Simulation summary

Compound & Functional & Adsorption zero-point energy difference, adsorbed minus free state [eV] & Adsorbate net charge from Bader charge analysis [e] & ΔΦ (after minus before adsorption) at one adsorbate per 1.17 nm² [eV] & Highest harmonic vibrational frequency of the adsorbate [cm⁻¹] \\
\hline
adsorbed SiF₂I₂ on Co/Si-terminated CoSi(100) & rev-vdW-DF2 & 0.01 & 0.08 & -0.39 & 905 \\